{"formula": "C₆H₁₄Cl₄CoN₂", "sg": "P2₁/c", "xc": "rVV10", "enthalpy of formation [eV per atom]": -0.36}